Computed values

| compound | functional | theoretical band gap [eV] |
|---|---|---|
| α-NaVO5P | HSE06 hybrid DFT | 2.98 |